Calculated properties

Within DFT-PBEsol, the Co_Al defect in Cu2Sb-type manganese aluminum germanide in P4/nmm, no. 129 (12.5% Co) is found to have a N(E) within ~0.4 eV of EF of 0.546 states/eV per atom, an electron spin polarization in an energy window around EF of -26.47 %, a total spin moment per cell of 16.35 μ_B and a largest local spin magnetic moment μ_spin of 1.972 μ_B.

Within DFT-r2SCAN, SrIrCuZn in R3m is found to have a N(E) within ~0.4 eV of EF of 0.436 states/eV per atom.

Mo3VSe8 in Pmm2 was studied in DFT (LDA), where its N(E) within ~0.4 eV of EF equals 0.333 states/eV per atom.

LaZn2Al2 in I4/mmm, no. 139 was studied in DFT (LDA), where its N(E) within ~0.4 eV of EF equals 0.298 states/eV per atom.

Within SOGGA, the Mn_Fe defect (site 1 of 3) in Fe3Co2Ni3 in P3m1, no. 156 (16.7% Mn) is found to have a N(E) within ~0.4 eV of EF of 1.251 states/eV per atom, an electron spin polarization in an energy window around EF of -24.29 %, a total spin moment per cell of 20.09 μ_B and a largest local spin magnetic moment μ_spin of 2.338 μ_B.

The neutral As_i defect in Sr2PdNi3As4 in P-4m2, no. 115 (30-atom cell) was studied in DFT-r2SCAN, where its N(E) within ~0.4 eV of EF equals 0.450 states/eV per atom.

The Li_Cu defect in TiAgCu4 in F-43m, no. 216 (1 in 16) was studied in DFT-r2SCAN, where its N(E) within ~0.4 eV of EF equals 0.559 states/eV per atom.

Within mBEEF, the Sn_Bi defect in Pd3AuBi2Sb6 in R-3, no. 148 (1 in 8) is found to have a N(E) within ~0.4 eV of EF of 0.395 states/eV per atom.

A neutral B interstitial in Ba3Cu4P4 in P-3m1 (33-atom cell) was studied in SOGGA, where its N(E) within ~0.4 eV of EF equals 0.324 states/eV per atom.

A neutral In vacancy (site 2 of 2) in AgCuIn4 in Cccm (36-atom cell) was studied in DFT-r2SCAN, where its N(E) within ~0.4 eV of EF equals 0.340 states/eV per atom.

A neutral Sr vacancy (7-fold site) in Sr8In2P in P-1 (33-atom cell) was studied in r2SCAN+rVV10+SOC, where its N(E) within ~0.4 eV of EF equals 0.819 states/eV per atom.

La substituting for Sr in SrRh2As2 in P21/c (1 in 8) was studied in DFT-r2SCAN, where its N(E) within ~0.4 eV of EF equals 0.434 states/eV per atom.

Pd2AgZn in Fm-3m, no. 225 was studied in DFT-r2SCAN, where its N(E) within ~0.4 eV of EF equals 0.220 states/eV per atom.

Within DFT (LDA), tantalum disulfide in Cmcm, no. 63 is found to have a N(E) within ~0.4 eV of EF of 0.654 states/eV per atom.

Sb substituting for As (9-fold site) in ScRh6As4 in P-6m2 (1 in 12) was studied in OFR2, where its N(E) within ~0.4 eV of EF equals 0.539 states/eV per atom.

Within DFT-r2SCAN, the S_Cl defect (site 1 of 2) in Zr6NiCl15 in Im-3m, no. 229 (1 in 30) is found to have a N(E) within ~0.4 eV of EF of 0.292 states/eV per atom.